Y3IrAg2In3 (space group No. 189); DFT (r2SCAN); shear elastic modulus 34.3 GPa; elastic modulus 90.8 GPa; Poisson ratio 0.32; theoretical density 8.30 g/cm3; hydrostatic bulk modulus 85.1 GPa; universal anisotropic index 0.67